First-principles data

r²SCAN+rVV10 run on α-cristobalite SiO₂(101) at a hydroxyl coverage of 4.9 nm⁻² (one OH per silanol Si), reaction Sn-O-H* + LaCp3 → Sn-O-La(C5H5)2* + CpH (next cycle's ligand exchange; following O-H* + SnCl4 → O-SnCl3* + HCl and then O-SnCl3* + H2O → O-SnCl2(OH)* + HCl and then O-SnCl2(OH)* + H2O → O-SnCl(OH)2* + HCl and then O-SnCl(OH)2* + H2O → O-Sn(OH)3* + HCl; the grafted Sn is bonded to one O and one OH of the surface), calculated in a cell of 1.63 square nanometers (remark: not checked against measurements; the starting surface has a lower form) finished: adsorption energy before reaction (negative if bound) = -1.61 eV, reaction energy (from the separated reactants to the separated products) = -0.15 eV, reaction energy (from the separated reactants to the separated products, at the best site found) = -0.70 eV, reaction energy (from the separated reactants to the adsorbed products, before desorption) = -1.25 eV, desorption energy of the gaseous product = 1.10 eV
HSE06-D3(BJ)//r²SCAN+rVV10 with a ωB97M-V cluster correction run on Si(110), with one H on each top Si atom, etch step (*Si)(*SiH)2Si• + SF6(g) → (*Si)(*SiH)2SiF + SF5(g) (the dangling bond taking F from SF6), 1.25 nm² cell (remark: not checked against measurements) finished: adsorption energy before reaction (negative if bound) = -0.16 eV, reaction energy (from the separated reactants to the separated products) = -1.40 eV, reaction energy (from the separated reactants to the adsorbed products, before desorption) = -1.67 eV, desorption energy of the gaseous product = 0.26 eV
RPBE//r²SCAN+rVV10 run on Ge(110):H (1 H per top Ge), etch step (*Ge)(*GeH)GeF2 + H2O(g) → (*Ge)GeF2(OH) + *GeH2 (H2O breaking the Ge-Ge chain bond; once the site has reacted with 1 HF), computational cell spanning 1.36 nm² in the surface plane (remark: not checked against measurements) finished: adsorption energy before reaction (negative if bound) = -0.04 eV, reaction energy (from the separated reactants to the product) = 1.00 eV
HSE06-D3(BJ)//r²SCAN+rVV10 run on amorphous Si₃N₄ slab bearing 4.3 NH₂ and 4.3 NH per square nanometer of surface, etch step (*N)3Si(OH) + H2O(g) → (*N)2Si(OH)2 + *NH (H2O breaking the Si-N back bond, with a neighbouring group of the surface as the proton's relay), 1.16 nm² slab cell, reaction at the Si with starting bonds of 1.65 Å to O and 1.73, 1.78 and 1.79 Å to N, of which the 1.73 Å one is cleaved (remark: not checked against measurements; one patch of a glass that a learned potential made; one site of one small amorphous model; the surface is metastable, as it has a lower form) finished: adsorption energy before reaction (negative if bound) = -0.81 eV, reaction energy (from the separated reactants to the product, at the best site found) = -1.61 eV
r²SCAN+rVV10 run on Si0.5Ge0.5(100)-(2×1), with one Cl on each dimer atom, etch step (*Ge)(*Si)GeCl2 + H(g) → (*Si)GeHCl2 + *Ge• (H• breaking the Ge-Ge back bond; once the site has reacted with 1 Cl2), at a site with one Ge that starts bonded to Cl at 2.18, Cl at 2.27, Si at 2.44 and Ge at 2.52 Å, whose 2.52 Å bond breaks, 1.22 nm² cell (remark: not checked against measurements; includes the strain of a crowded layer; one random arrangement of the alloy) finished: adsorption energy before reaction (negative if bound) = -0.06 eV, reaction energy (from the separated reactants to the product, at the best site found) = -1.95 eV